DFT results

Within MS2, ZrTaGe2 (space group Pmm2) (at 10 GPa) is found to have a D(E) averaged from about 0.2 eV below to about 0.2 eV above E_F of 0.427 states/eV per atom.
L10 FeNi (space group P4/mmm, tetragonal) (-2.4% (001) biaxial strain) was studied in DFT-PBEsol, where its D(E) averaged from about 0.2 eV below to about 0.2 eV above E_F equals 0.665 states/eV per atom, its ⟨v_F⟩ equals 4.495 10⁵ m/s, its spin polarisation near the Fermi level equals -20.87 %, its largest single-site spin moment (m_max) equals 2.435 μB, its strain energy per atom equals 13.22 meV/atom and its average in-plane stress (tensile positive) equals -7.879 GPa. As measured, unstrained Fe0.5Ni0.5 (alloy, Fm-3m) has an ordered moment of 2.6 μB (for Fe, neutron diffraction and magnetometry).
CGe₂Si₂Sn (space group Imm2, orthorhombic) ((100) in-plane biaxial strain of +3.6%, no out-of-plane cell relaxation) was studied in DFT-PBE, where its D(E) averaged from about 0.2 eV below to about 0.2 eV above E_F equals 0.034 states/eV per atom and its average in-plane stress (tensile positive) equals 6.785 GPa.
CaMn₂O₃ (space group Cmmm, orthorhombic) (at the lattice parameters of SrMn₂O₃) was studied in DFT-PBE, where its D(E) averaged from about 0.2 eV below to about 0.2 eV above E_F equals 0.383 states/eV per atom, its spin polarisation near the Fermi level equals -24.78 % and its largest single-site spin moment (m_max) equals 3.516 μB.
InFeO3 (space group R3c) (no spin) was studied in DFT (LDA) (remark: doubtful), where its D(E) averaged from about 0.2 eV below to about 0.2 eV above E_F equals 1.171 states/eV per atom.
VTiGe2 (space group P-6m2) was studied in DFT-PBEsol, where its D(E) averaged from about 0.2 eV below to about 0.2 eV above E_F equals 0.639 states/eV per atom and its ⟨v_F⟩ equals 4.086 10⁵ m/s.
Within DFT-PBE, Ga₅Lu₃Ni (space group P6̄2m, hexagonal) is found to have a D(E) averaged from about 0.2 eV below to about 0.2 eV above E_F of 0.274 states/eV per atom.
Within rev-vdW-DF2, Zn4S3Se (space group Imm2) is found to have a D(E) averaged from about 0.2 eV below to about 0.2 eV above E_F of 0.090 states/eV per atom.
Within DFT-PBE, HfN₄Ti₃ (space group P4/mmm, tetragonal) ((100) in-plane biaxial strain of +3%, no out-of-plane cell relaxation) is found to have a D(E) averaged from about 0.2 eV below to about 0.2 eV above E_F of 0.453 states/eV per atom, a strain energy per atom of 32.68 meV/atom and an average in-plane stress (tensile positive) of 16.11 GPa.
Within DFT-PBE, D022 niobium trialuminide (space group I4/mmm, tetragonal) is found to have a D(E) averaged from about 0.2 eV below to about 0.2 eV above E_F of 0.131 states/eV per atom.
Within PBE+D3(BJ), NbSnTe₄ (space group P3m1, trigonal) (at the lattice parameters of VSnTe₄) is found to have a D(E) averaged from about 0.2 eV below to about 0.2 eV above E_F of 0.778 states/eV per atom.
Within rev-vdW-DF2, MoSe₃TaTe (space group P3m1, trigonal) (uniaxially strained by -1.5% along [11̄00], zero transverse strain) is found to have a D(E) averaged from about 0.2 eV below to about 0.2 eV above E_F of 0.650 states/eV per atom, a strain energy per atom of 2.482 meV/atom and a σ (uniaxial, tension positive) of -1.951 GPa.